r2SCAN+U predicts that monoclinic chromium(III) metaphosphate in P2_1/c has an electron effective mass along [100] of 1.4 m_e.
r2SCAN+rVV10 predicts that tetragonal CsK2TaPo4 in I-42m has an electron mass m* in the basal (ab) plane of 1.1 m_e and an electron mass parallel to the c-axis of 0.56 m_e.
r2SCAN+U gives CaV2(PO4)3 in C2 an electron effective mass along [100] of 12 m_e and an electron effective mass along the b axis of 31 m_e.
r2SCAN+U+rVV10 gives CsMgMnCl6 in C2 an electron effective mass along the b axis of 5.8 m_e, a me* along [101] of 6.8 m_e and a me* (9° from [10−1]) of 40 m_e.
DFT-r2SCAN gives tetragonal CsGe in I4_1/acd an electron mass m* in the basal (ab) plane of 0.66 m_e and an electron mass parallel to the c-axis of 0.63 m_e.
r2SCAN+rVV10 predicts that monoclinic MgSb2F8 in C2/m has an electron effective mass along the b axis of 0.83 m_e, a me* at 29° from the ab-plane normal of 1.1 m_e and a me* (7° from [10−1]) of 3.2 m_e.
r2SCAN+rVV10 predicts that C12H11Br2HgN3O2 in P-1 has an electron effective mass me* (7° off the b-axis) of 3.5 m_e, a me* (13° from [10−1]) of 5.5 m_e and a me* (23° from [111]) of 14 m_e.
r2SCAN+U predicts that CeMnO(AsO4) in C2/c has an electron mass 3° off the c-axis of 0.52 m_e, an electron effective mass along the b axis of 0.56 m_e and an electron effective mass m* along a direction tilted 3° from the reciprocal axis a* of 0.61 m_e.